crystal	system	method	remark	Bader charge on Ir in the ground state [e]	q_Bader(Ir) with the core hole (hole charge included) [e]
Ir(111), with a quarter layer of O in fcc hollows (2×2)	surface Ir atom (bonded to 9 Ir, and to Br of the adsorbate; 1.2 Å below the adsorbate-free surface's top heavy atom) beside intact adsorbed Br2, coverage 0.98 per nm²	r2SCAN on r2SCAN+rVV10 geometries	at best metastable, as a reacted form is lower	0.01	-0.15